Computed values

Task: estimate the DFT (LDA) result for PdAlSn (F-43m).
Answer: volume 18.8 Å³ per atom

Q: What does SCAN give for LuAlSn (P-6m2)?
A: The volume is 21.8 Å³ per atom.

Task: estimate the DFT-r2SCAN result for CaLaIn4 (Imm2) (-1% axial strain in the [100] direction).
Answer: volume 27.8 Å³ per atom

Task: estimate the optB88-vdW result for V3TiRh2 (P4mm).
Answer: volume 14.0 Å³ per atom